DFT results

| crystal | space group | case | method | remark | result |
|---|---|---|---|---|---|
| SnTaVS6 | Cm | 2D sheet, 1 ML | rev-vdW-DF2 | - | cleavage energy 0.37 J/m2 |
| Hf2Zr2S5O | Cm | - | r2SCAN meta-GGA | - | density 6.335 g/cm³; mean distance to the nearest neighbour 2.380 Å; lattice constant a 6.088 Å; lattice constant b 10.52 Å; lattice constant c 6.063 Å; β of the conventional cell 105.0 ° |
| NbPd5Zn | P4/mmm | neutral Pd-on-Zn antisite, 28-atom cell | HSE06 hybrid DFT | - | density of states within about 0.4 eV of the Fermi level 0.308 states/eV per atom |
| Pd2Cu7 | P-31m | (11-20) surface, 6.8 Å film | MACE-MPA-0 (machine-learned potential) | - | surface energy 1.44 J/m2 |
| TiFe6Sn6 | P6/mmm | - | r²SCAN+rVV10 | not the ground state | density of states within about 0.4 eV of the Fermi level 0.445 states/eV per atom; spin polarisation near the Fermi level -25.18 %; largest spin moment on one atom 2.661 μB |
| HfZr3Zn8 | P3m1 | V_Zr^{0} (next to 1 Hf, 12 Zn and 3 Zr), supercell size: 36 atoms | r²SCAN+SOC | - | density of states within about 0.4 eV of the Fermi level 0.805 states/eV per atom |
| Ge3Se2Te | P21/m | (010) surface, 8.1 Å film | HSE06 hybrid DFT | - | calculated band gap 0.90 eV |
| In6Sn | R-3 | - | DFT (PBEsol) | - | lattice constant a 14.05 Å; lattice constant c 3.186 Å; density 7.391 g/cm³; mean distance to the nearest neighbour 3.181 Å; shortest distance between two atoms 3.181 Å |
| Cd4OF6 | P42/nmc | S_F (site 1 of 2), site fraction 1/24 | r²SCAN+rVV10 | - | substitution energy 5.42 eV |
| AgZnCdTlS4 | I-4 | - | WC | - | calculated band gap 0.23 eV |
| (111)-oriented Mn2Rh6B surface | Fm-3m | 8.9 Å slab | HSE06 hybrid DFT | - | density of states within about 0.2 eV of the Fermi level 0.469 states/eV per atom; spin polarisation near the Fermi level 1.97 %; largest spin moment on one atom 4.571 μB |
| VRuMo2O10 | P4 | v_O^{0} (next to 1 V), supercell size: 28 atoms | r²SCAN+rVV10 | - | density of states within about 0.4 eV of the Fermi level 0.170 states/eV per atom; largest spin moment on one atom 1.454 μB |
| Ge2Sb4STe7 | Cm | neutral Sb vacancy (site 2 of 4), 42-atom cell | DFT-LDA | - | calculated gap between filled and empty levels 0.000 eV |
| La3Ru2 | R-3c | H_i^{0}, supercell size: 30 atoms, chemical potential limit: La-rich | r²SCAN+SOC | doubtful: it includes the strain energy of another functional's geometry | formation energy -0.64 eV |
| KMgSbBr6 | P312 | - | OFR2 | - | calculated band gap 3.03 eV |
| (100)-oriented CeRh2B2C surface | I4/mmm | 7.6 Å slab | BEEF-vdW | doubtful: the average over energy may be far from the value at the Fermi level itself, and can even change the other way | density of states within about 0.2 eV of the Fermi level 1.824 states/eV per atom |
| (100)-oriented MgAg8In2 surface | C2/m | 13.9 Å slab | r2SCAN meta-GGA | - | calculated band gap 0.00 eV |
| Li2RaGeTeSe3 | Cm | - | DFT (PBEsol) | - | hole mass (harmonic mean over directions) 0.686 m_e; energy of mixing from Li2RaGeSe4 and Li2RaGeTe4 in the I-42m structure 9.191 meV/atom |
| GaAl2N3 | Cc | (010) surface, 9.4 Å film | DFT (PBEsol) | - | electron affinity 3.47 eV |
| EuMoO4Cl | C2/m | V_Eu^{0}, relative to the pure elements, supercell of 28 atoms | DFT (PBEsol) | - | formation energy 10.70 eV |
| (100)-oriented NbCoP surface | Pnma | 12.1 Å slab | r²SCAN+rVV10 | - | work function 4.80 eV |
| Cr2MoAu12 | I4/m | - | PET-OMat-S (machine-learned potential) | - | formation energy 0.07 eV/atom |
| Ca2CoNi3P4 | P-4m2 | Ca_Co^{0}, supercell size: 40 atoms | r2SCAN meta-GGA | - | density of states within about 0.4 eV of the Fermi level 0.416 states/eV per atom; spin polarisation near the Fermi level -1.44 %; largest spin moment on one atom 1.217 μB |
| YScZn6 | P4/mmm | - | DFT-LDA | - | density of states within about 0.4 eV of the Fermi level 0.308 states/eV per atom |